DFT results

formula & space group & case & functional & calculated band gap [eV] \\
\hline
Ag1 Br1 Ca1 Se1 & R-3m & - & LDA (VWN) & 1.42 \\
Pd5 Ta1 & Cmmm & (010) in-plane biaxial strain of +0.8% & r²SCAN & 0.00 \\